DFT (LDA) predicts that MoVPtWSe8 (P2) (remark: doubtful: it includes the strain energy of another functional's geometry) has an energy of mixing from MoVPt2Se8 and MoVW2Se8 in the P2 structure of 19.86 meV/atom.